Sc3RhAl3Si2 [P-62m], (10-10) surface, 5.7 Å film by vdW-DF3-opt2 → density of states within about 0.2 eV of the Fermi level 0.541 states/eV per atom
MoRhCo2 [P3m1] by r²SCAN → density of states within about 0.2 eV of the Fermi level 0.813 states/eV per atom, mean Fermi velocity 3.576 10⁵ m/s, spin polarisation near the Fermi level -40.97 %, largest spin moment on one atom 2.049 μB
Nb4N5 [I4/m] by MS-PBEl → density of states within about 0.2 eV of the Fermi level 0.203 states/eV per atom
Y5Ag(101) slab [P4/mmm], 13.6 Å thick layer by r²SCAN → density of states within about 0.2 eV of the Fermi level 1.521 states/eV per atom
BaMgAuGa2(100) slab [Imm2], 6.7 Å thick layer by HISS+SOC (remark: doubtful) → density of states within about 0.2 eV of the Fermi level 0.474 states/eV per atom
Zr5NO2(110) slab [C2/c], 9.8 Å thick layer by GGA-PBEsol → density of states within about 0.2 eV of the Fermi level 0.684 states/eV per atom
ScSbSe, film, in (110) orientation,, film thickness ~11 Å, plane indexed on the ordered lattice, Al replacing the outermost Sc atoms by HSE → density of states within about 0.2 eV of the Fermi level 0.394 states/eV per atom
MgPd5Al4(110) slab [P4/mmm], 8.6 Å thick layer by r²SCAN → density of states within about 0.2 eV of the Fermi level 0.383 states/eV per atom
TiWP2(11-20) slab [P-3m1], 11.2 Å thick layer by TM → density of states within about 0.2 eV of the Fermi level 0.674 states/eV per atom
LaMn2GeSi(100) slab [I4mm], 8.0 Å thick layer by GGA-PBEsol → density of states within about 0.2 eV of the Fermi level 0.818 states/eV per atom, spin polarisation near the Fermi level -14.33 %, largest spin moment on one atom 2.593 μB
CaAu2AgZn2 [P-3m1], (11-20) surface, 8.9 Å film by DFT-LDA (remark: doubtful) → density of states within about 0.2 eV of the Fermi level 0.413 states/eV per atom
Hf5NbFe4 [P4/mmm] by TM → density of states within about 0.2 eV of the Fermi level 0.434 states/eV per atom